Calculated properties

| formula | space group | method | remark | result |
|---|---|---|---|---|
| Cr2Sn2S5 | Cmcm | r2SCAN+rVV10 | - | largest local moment 2.92 Bohr magnetons; magnetisation μ0M 0.40 T; magnitude of the spin polarization at the Fermi level 90 %; energy change from FM to the most stable non-FM ordering 42 meV per magnetic atom |
| monoclinic CoPd5Si2 | P2_1/m | r²SCAN | the magnetic order is undecided | largest local moment 1.75 Bohr magnetons; magnetisation μ0M 0.18 T; magnitude of the spin polarization at the Fermi level 2 % |
| monoclinic FeCN3H6S2 | P2_1/c | r2SCAN+rVV10 | - | largest local moment 3.27 Bohr magnetons; magnetisation μ0M 0.00 T; energy change from FM to the most stable non-FM ordering -586 meV per magnetic atom |
| rhombohedral MgNbO3 | R3c | r²SCAN | - | largest local moment 0.50 Bohr magnetons; magnetisation μ0M 0.21 T; magnitude of the spin polarization at the Fermi level 100 %; energy change from FM to the most stable non-FM ordering 47 meV per magnetic atom |
| V8Rh | I4/mmm | r²SCAN | the magnetic order is undecided | largest local moment 0.09 Bohr magnetons; magnetisation μ0M 0.04 T; magnitude of the spin polarization at the Fermi level 9 %; energy change from FM to the most stable non-FM ordering 0.0 meV per magnetic atom |
| monoclinic FeTe4 | C2/m | r2SCAN+rVV10 | - | largest local moment 2.36 Bohr magnetons; magnetisation μ0M 0.16 T; magnitude of the spin polarization at the Fermi level 70 %; energy change from FM to the most stable non-FM ordering 30 meV per magnetic atom |
| hexagonal Nb3VN4 | P6_3/mmc | r²SCAN | - | largest local moment 1.39 Bohr magnetons; magnetisation μ0M 0.00 T; magnitude of the spin polarization at the Fermi level 0.00 %; energy change from FM to the most stable non-FM ordering -158.8 meV per magnetic atom |
| Cr2VO5 | P21/c | r2SCAN+U | - | largest local moment 2.36 Bohr magnetons; magnetisation μ0M 0.00 T; energy change from FM to the most stable non-FM ordering -38 meV per magnetic atom |